- GaN, N monovacancy complexed with Sn replacing Ga, charge +1, spin 1/2, about C1 symmetry, nucleus: Ga with 3 N at 1.92 to 1.96 Å, with the most spin: DD-PBE0 on HSE06 geometries (remark: the isotropic part lacks core polarization) isotropic ⁶⁹Ga hyperfine coupling a 699 MHz, axial ⁶⁹Ga hyperfine coupling b (A∥ = a + 2b) 38.4 MHz
- β-Ga2O3, Zn replacing Ga complexed with Ge replacing Ga, charge +1, spin 1/2, on the Ga site with 4 O at a mean 1.84 Å and the Ga site with 4 O at a mean 1.84 Å, about C1 symmetry, nucleus: Ga with 4 O at 1.83 to 1.87 Å, 3.27 Å from the atom with the most spin: r²SCAN on HSE06 geometries (remark: the isotropic part lacks core polarization; in a test radical the isotropic part was over 25% off the all-electron value) isotropic ⁶⁹Ga hyperfine coupling a -33.7 MHz, axial ⁶⁹Ga hyperfine coupling b (A∥ = a + 2b) 0.70 MHz